formula  space group  functional  V/N [A^3/atom]
AgLa$_2$Pd$_3$Sb$_4$  P$\bar{4}$m2, tetragonal  r²SCAN  23.4